{"formula": "amorphous InGaZnO4 (cooled at 3 K/ps)", "case": "In atom (neighbours O at 2.08, 2.14, 2.21 and 2.29 Å; nearest metal Zn at 2.81 Å; 1.78 Å from the defect) with the most spin in its sphere at an O vacancy (charge +1; the missing O was bonded to 1 In, 1 Ga and 1 Zn; nearest metals In at 1.8 Å, Ga at 2.2 Å, Zn at 2.2 Å, Zn at 2.8 Å and Ga at 3.0 Å)", "xc": "r2SCAN", "remark": "a learned potential made the glass; it may ionize in a larger cell; this form is never the stable one in HSE06", "spin-up minus spin-down s-electron count in the atomic PAW sphere [electrons]": 0.095, "atomic p spin population (PAW sphere) [electrons]": 0.040, "d-orbital spin population in the atom's PAW sphere [electrons]": 0.007}